Crystal & Case & Method & Remark & Result \\
\hline
hydroxylated (001) face of monoclinic-phase HfO$_{2}$ bearing 7.6 bridging OH groups per square nanometer & F atom (bonded to 2 Hf of the surface) of reacted NF3 (split into NO (with O from the slab, on O) and 3 × F (on Hf)), coverage = 0.95/nm2 & r²SCAN on r²SCAN+rVV10 geometries & other products may be lower & Bader charge of F (ground state) -0.77 e; Bader charge of F (with the core hole, counting its charge) -0.02 e; adsorbate's gain of Bader electrons with the core hole (which overstates the charge transfer) 0.23 \\
water attack on cluster-modeled SiO$_{2}$ (SiF$_{3}$-OSi(OH)$_{3}$) with Si-O bond rupture in aqueous solution & A-type (associative) path, +1 explicit H2O, neat water & r²SCAN-D4/SMD//B3LYP-D4 & this method missed its lab check & Gibbs energy of the fourth transition state relative to the separated reactants (Si-O breaks, 25 °C) 32.9 kJ/mol; Gibbs energy of the product complex relative to the separated reactants (25 °C) 20.9 kJ/mol \\